Calculated properties

α-cristobalite SiO2(101) with 4.9 single silanols per nm², then modified (OH replaced by Cl: 1.2 per nm²), recoil ejection of Si from the surface, kick along the outward normal to the Si atom, which has 4 Si-O bonds to the surface and lies 2.77 Å below the highest atom, 1.63 nm² cell at 0 K
functional: r²SCAN molecular dynamics
remark: not checked against measurements
estimated outward kinetic energy of the ejected Si atom after a recoil of 30.48 eV: 1.61 eV